Calculations on gaseous Ni(MeCp)(OH) (name: hydroxo(methylcyclopentadienyl)nickel) with B2GP-PLYP-D3(BJ)//ωB97X-D3(BJ) (remark: not checked against measurements; the double hybrid and the other functionals disagree) yield a vertical electron affinity of 1.25 eV, an adiabatic electron affinity of 1.64 eV and an anion vertical detachment energy of 2.25 eV.
Calculations on gaseous CrO2I2 (name: diiododioxochromium) with B2GP-PLYP-D3(BJ)//ωB97X-D3(BJ) (remark: not checked against measurements; the double hybrid and the other functionals disagree; spin-contaminated; probably a little low, as the bonds to iodine come out too short) yield a vertical electron affinity of 1.33 eV and an anion vertical detachment energy of 1.11 eV.
Calculations on gaseous AuF (name: gold monofluoride) with ωB97M-V//ωB97X-D3(BJ) (remark: not checked against measurements) yield a vertical electron affinity of 1.92 eV, an adiabatic electron affinity of 2.04 eV and an anion vertical detachment energy of 2.25 eV.
Calculations on gaseous Ti(MeCp)I3 (name: triiodo(methylcyclopentadienyl)titanium) with r2SCAN-D4//ωB97X-D3(BJ) (remark: not checked against measurements; probably a little low, as the bonds to iodine come out too short) yield a vertical electron affinity of 1.82 eV and an anion vertical detachment energy of 2.31 eV.
Calculations on gaseous RuH(CO)3 (name: tricarbonylhydridoruthenium) with ωB97M-V//ωB97X-D3(BJ) (remark: not checked against measurements; unsure, as CCSD(T) disagrees) yield a vertical electron affinity of 1.63 eV and an adiabatic electron affinity of 1.95 eV.
With B2GP-PLYP-D3(BJ)//ωB97X-D3(BJ), we obtain for gaseous CuBr2 (name: copper dibromide) (remark: not checked against measurements; the double hybrid and the other functionals disagree) a vertical electron affinity of 4.94 eV, an adiabatic electron affinity of 4.97 eV and an anion vertical detachment energy of 5.10 eV.
Calculations on gaseous Mo(CO)3 (name: tricarbonylmolybdenum) with ωB97M-V//ωB97X-D3(BJ) (remark: not checked against measurements) yield a vertical electron affinity of 1.03 eV, an adiabatic electron affinity of 1.08 eV and an anion vertical detachment energy of 1.12 eV.
With PBE0-D3(BJ)//ωB97X-D3(BJ), we obtain for gaseous TaBr (name: tantalum monobromide) (remark: not checked against measurements; a ground state's spin is unsure; not a one-electron transition, so may not be a spectrum's first strong band) a vertical electron affinity of 1.25 eV.